Simulation summary

r²SCAN run on CsSbO3 (space group Pm-3m) finished: G_Hill = 103.8 GPa, aggregate Young's modulus Y (VRH) = 247.0 GPa, C11 = 257.6 GPa, C12 = 70.42 GPa, C44 = 111.1 GPa, Poisson's ratio (Voigt–Reuss–Hill average) = 0.190
r²SCAN run on AgInTe2 (space group P-4m2) finished: G_Hill = 13.97 GPa, aggregate Young's modulus Y (VRH) = 37.74 GPa, C11 = 65.86 GPa, C12 = 24.34 GPa, C13 = 36.00 GPa, C33 = 54.13 GPa
MACE-MPA-0 (machine-learned potential) run on In4As3P (space group P-43m) finished: G_Hill = 22.53 GPa, aggregate Young's modulus Y (VRH) = 59.68 GPa, mixing enthalpy with respect to F-43m InAs and F-43m InP = -0.410 meV/atom, Poisson's ratio (Voigt–Reuss–Hill average) = 0.325, empirical-model Hv = 3.401 GPa, longitudinal sound speed in the polycrystalline material = 4.110 km s⁻¹
PET-OMat-S (machine-learned potential) run on Ga6AsP3Sb2 (space group P1) finished: G_Hill = 39.17 GPa, aggregate Young's modulus Y (VRH) = 96.34 GPa, highest zone-center phonon frequency of the computed cell = 342.9 cm^-1, mixing enthalpy with respect to Imm2 Ga3As2Sb and Imm2 Ga3P2Sb = 1.756 meV/atom
PET-MAD-S 1.6 (machine-learned potential) run on InGa3Al2P2As4 (space group Pm) finished: G_Hill = 39.67 GPa, aggregate Young's modulus Y (VRH) = 99.37 GPa, highest zone-center phonon frequency of the computed cell = 415.3 cm^-1, mixing enthalpy with respect to Pm Ga2AlPAs2 and Pm In2AlPAs2 = -0.423 meV/atom
SevenNet-0 (machine-learned potential) run on Sc8AlGaN10 (space group P-1) finished: G_Hill = 109.2 GPa, aggregate Young's modulus Y (VRH) = 278.3 GPa, highest zone-center phonon frequency of the computed cell = 684.9 cm^-1, mixing enthalpy with respect to C2/m Sc4AlN5 and C2/m Sc4GaN5 = -1.210 meV/atom, Poisson's ratio (Voigt–Reuss–Hill average) = 0.275, longitudinal sound speed in the polycrystalline material = 8.842 km s⁻¹
PET-OMAD-S (machine-learned potential) run on Sc4InAlGa2N8 (space group P2/m) finished: G_Hill = 129.9 GPa, aggregate Young's modulus Y (VRH) = 314.3 GPa, highest zone-center phonon frequency of the computed cell = 679.9 cm^-1
PET-OMat-S (machine-learned potential) run on ordered In0.2Al0.8Sb (space group R3m) finished: G_Hill = 24.98 GPa, aggregate Young's modulus Y (VRH) = 63.24 GPa, C11 = 82.15 GPa, C12 = 28.65 GPa, C13 = 23.19 GPa, C33 = 91.33 GPa